When WB26N27 in Cm, No. 8 is calculated with r2SCAN+rVV10, the theoretical energy band gap is 0.82 eV. When Rb3KCdCl6 in R-3c, No. 167 is calculated with r2SCAN+rVV10, the theoretical energy band gap is 4.75 eV.